Calculated properties

Calculations on rhombohedral Ga₂In₂NAs₃ in R3m with r2SCAN yield a density of states within about 0.2 eV of the Fermi energy of 0.076 states/eV per atom.
With AM05, we obtain for Ti3Mn3Sn2 in P-6m2 a density of states within about 0.2 eV of the Fermi energy of 1.103 states/eV per atom, an electron spin polarization in an energy window around EF of -8.44 % and a maximum site-projected spin moment of 1.744 μ_B.
Calculations on orthorhombic ordered NiGe₀.₅Si₀.₅ in Pmc2₁ (+3% strain along [001], no Poisson relaxation) with PBE yield a density of states within about 0.2 eV of the Fermi energy of 0.316 states/eV per atom and a uniaxial stress σ (positive in tension) of 6.763 GPa.
With PBE, we obtain for NaCl-type InTe (pressurized to 4 GPa) a density of states within about 0.2 eV of the Fermi energy of 0.412 states/eV per atom.
Calculations on MoPt5 in Cm with PBE yield a density of states within about 0.2 eV of the Fermi energy of 0.966 states/eV per atom.
With PBE, we obtain for trigonal Co₇GeSi in P3m1 a density of states within about 0.2 eV of the Fermi energy of 1.121 states/eV per atom, an electron spin polarization in an energy window around EF of -59.29 % and a maximum site-projected spin moment of 1.550 μ_B.
With rev-vdW-DF2, we obtain for hexagonal WPBr in P-6m2 a density of states within about 0.2 eV of the Fermi energy of 0.892 states/eV per atom.
Calculations on rhombohedral TaZrC₂ in R-3m (shear strain of +1.5% between the [1-100] and [0001] directions) with PBEsol yield a density of states within about 0.2 eV of the Fermi energy of 0.275 states/eV per atom and an average band velocity magnitude at EF of 7.424 10⁵ m/s.
Calculations on monoclinic BiTiScLaO₆ in Pm (pressurized to 2 GPa) with PBEsol (remark: doubtful) yield a density of states within about 0.2 eV of the Fermi energy of 0.042 states/eV per atom.
With PBE, we obtain for monoclinic ordered Ta₀.₂₅Nb₀.₇₅C in C2/m (at the lattice parameters of TaNb₃N₄) a density of states within about 0.2 eV of the Fermi energy of 0.343 states/eV per atom.
Calculations on InAlSb2 in Amm2 with PW91 (remark: doubtful: it relaxed to a cell whose proportions differ from the given one's by over 8%) yield a density of states within about 0.2 eV of the Fermi energy of 0.392 states/eV per atom and an average band velocity magnitude at EF of 8.124 10⁵ m/s.
With r2SCAN, we obtain for W2MoSi6 in C2/m a density of states within about 0.2 eV of the Fermi energy of 0.070 states/eV per atom.
With rev-vdW-DF2, we obtain for MoSn2S2Se4 in P-3m1 a density of states within about 0.2 eV of the Fermi energy of 0.234 states/eV per atom.
Calculations on CsCeO2 in P4/mmm (+1% uniaxial strain along [001]) with PBE (remark: doubtful) yield a density of states within about 0.2 eV of the Fermi energy of 0.870 states/eV per atom and an electron spin polarization in an energy window around EF of 82.29 %.
With PBE+D3(BJ), we obtain for SnTiS2Te2 in Pm a density of states within about 0.2 eV of the Fermi energy of 0.349 states/eV per atom.
With rev-vdW-DF2, we obtain for RuIr in P-6m2 (-3% biaxial strain in the (0001) plane) a density of states within about 0.2 eV of the Fermi energy of 0.918 states/eV per atom, an average band velocity magnitude at EF of 5.786 10⁵ m/s, a strain energy Es of 64.96 meV atom⁻¹ and a half-trace of the in-plane stress tensor (compression negative) of -26.59 GPa.